DFT results

## Im-3m Ta(110) on R-3m Sb2Te2Se(0001)
r2SCAN+rVV10 results
remark: this method failed a lab check: work of separation
ideal work of separation: 2.14 J/m²

## hexagonal Ta3AlC2 (0001)/tetragonal W2B (101)
r2SCAN+rVV10 results
ideal work of separation: 5.68 J/m²
shortest nearest-neighbor distance across the interface: 2.43 Å
work function difference (Ta3AlC2 minus W2B): 0.594 eV

## face-centered cubic Al (110)/B3 BeTe (110)
r2SCAN+rVV10 results
remark: this method failed a lab check: work of separation
ideal work of separation: 0.640 J/m²

## P-421c Pd4S(001) on Pm-3m RbCaF3(100)
r2SCAN+rVV10 results
remark: this method failed a lab check: work of separation
ideal work of separation: 0.670 J/m²